First-principles data

α-cristobalite SiO₂(101) with a single-silanol surface concentration of 4.9 × 10¹⁴ cm⁻², reaction O-Zr(C5H5)(NMe2)2* + H2O2 → O-Zr(C5H5)(NMe2)(OOH)* + HNMe2 (co-reactant's ligand exchange; following O-H* + ZrCp(NMe2)3 → O-Zr(C5H5)(NMe2)2* + HNMe2; the grafted Zr is bonded to one O of the surface), simulation box cross-sectional area: 1.63 nm2 by transition-state theory on RPBE//r2SCAN+rVV10 (remark: r2SCAN+rVV10 missed its lab check on barriers; a barrierless path may exist; a lower path may exist) => log10 of the barrier-crossing rate in s⁻¹ per vacant site from the gas phase at 100 °C and 1 Torr -6.7, log10 of the barrier-crossing rate in s⁻¹ per vacant site from the gas phase at 200 °C and 1 Torr -5.2, log10 of the barrier-crossing rate in s⁻¹ per vacant site from the gas phase at 300 °C and 1 Torr -4.2, log10 of the barrier-crossing rate in s⁻¹ per vacant site from the gas phase at 400 °C and 1 Torr -3.4
SH,H-co-terminated Ge(100)-(2×1), one SH and one H per dimer, with same-side placement of every SH in the row, etch step (*Ge)2(*GeH)Ge(SH) + HF(g) → (*Ge)(*GeH)GeF(SH) + *GeH (HF breaking the Ge-Ge back bond), site Ge coordinated initially by S (2.26 Å) plus Ge (2.45, 2.46, 2.50 Å), 1.28 nm² surface cell by transition-state theory on ωB97M-V//r2SCAN+rVV10 (remark: r2SCAN+rVV10 missed its lab check on barriers; a lower path may exist) => log10 r (r in s⁻¹ per free site) from the gas phase at 1 Torr, 25 °C -24.4, log10 r (r in s⁻¹ per free site) from the gas phase at 1 Torr, 250 °C -12.7, log10 r (r in s⁻¹ per free site) from the gas phase at 1 Torr, 600 °C -6.5, common logarithm of the elementary-step rate constant in s⁻¹ at 25 °C, referenced to the adsorbed state -21.9, common logarithm of the elementary-step rate constant in s⁻¹ at 250 °C, referenced to the adsorbed state -7.2, common logarithm of the elementary-step rate constant in s⁻¹ at 600 °C, referenced to the adsorbed state 0.7
amorphous HfO₂ with an unpassivated surface, etch step CH3F(g) → CH3 (on 1 O) + F (on 1 Hf), with the surface's O-Hf formed, and Hf-O parted (CH3F breaking its C-F bond), periodic surface cell, 1.19 nm² in area by transition-state theory on RPBE//r2SCAN+rVV10 (remark: not checked against measurements; one patch of a glass that a learned potential made) => log10 r (r in s⁻¹ per free site) from the gas phase at 1 Torr, 250 °C -8.8, log10 r (r in s⁻¹ per free site) from the gas phase at 1 Torr, 600 °C -4.4, common logarithm of the elementary-step rate constant in s⁻¹ at 25 °C, referenced to the adsorbed state -10.7, common logarithm of the elementary-step rate constant in s⁻¹ at 250 °C, referenced to the adsorbed state -0.9, common logarithm of the elementary-step rate constant in s⁻¹ at 600 °C, referenced to the adsorbed state 4.4
InAs (110) surface, otherwise clean, reaction PH3(g) + CH3* → PH2* + CH4(g) (exchange with a surface group; the molecule's H atom bonds to the surface group's C atom, and the rest of the molecule stays on the surface) at a surface In atom, H* on an As next to the site, 1.57 nm² cell by transition-state theory on HSE06-D3(BJ)//r2SCAN+rVV10 (remark: not checked against measurements) => log10 r (r in s⁻¹ per free site), from the gas phase at 1 Torr and 400 °C 0.2, log10 r (r in s⁻¹ per free site), from the gas phase at 1 Torr and 550 °C 0.6, log10 r (r in s⁻¹ per free site), from the gas phase at 1 Torr and 700 °C 0.8, log k (base 10, s⁻¹) referenced to the adsorbed state, T = 400 °C 4.0, log k (base 10, s⁻¹) referenced to the adsorbed state, T = 550 °C 5.4, log k (base 10, s⁻¹) referenced to the adsorbed state, T = 700 °C 6.3
clean Si(111)-(2×2) adatom–rest-atom surface, etch step CH2F2(g) → CH2F (on 1 Si) + F (on 1 Si) (CH2F2 breaking its C-F bond), periodic surface cell, 1.54 nm² in area by transition-state theory on rev-vdW-DF2//r2SCAN+rVV10 (remark: not checked against measurements) => log10 r (r in s⁻¹ per free site) from the gas phase at 1 Torr, 25 °C -7.1, log10 r (r in s⁻¹ per free site) from the gas phase at 1 Torr, 250 °C -3.3, log10 r (r in s⁻¹ per free site) from the gas phase at 1 Torr, 600 °C -1.0, common logarithm of the elementary-step rate constant in s⁻¹ at 25 °C, referenced to the adsorbed state -0.8, common logarithm of the elementary-step rate constant in s⁻¹ at 250 °C, referenced to the adsorbed state 4.4, common logarithm of the elementary-step rate constant in s⁻¹ at 600 °C, referenced to the adsorbed state 7.3
clean (110) surface of GaSb, reaction Zn(CH3)2(g) → ZnCH3* + CH3* (dissociative adsorption; ZnCH3 goes to the Sb atom and CH3 to the Ga atom) at two bonded surface atoms (bare Ga and bare Sb), slab model with a 1.58 nm² lateral cell by transition-state theory on ωB97M-V//r2SCAN+rVV10 (remark: r2SCAN+rVV10 missed its lab check on barriers) => log10 r (r in s⁻¹ per free site), from the gas phase at 1 Torr and 400 °C 4.2, log10 r (r in s⁻¹ per free site), from the gas phase at 1 Torr and 550 °C 3.9, log10 r (r in s⁻¹ per free site), from the gas phase at 1 Torr and 700 °C 3.6, log k (base 10, s⁻¹) referenced to the adsorbed state, T = 400 °C 9.6, log k (base 10, s⁻¹) referenced to the adsorbed state, T = 550 °C 10.1, log k (base 10, s⁻¹) referenced to the adsorbed state, T = 700 °C 10.5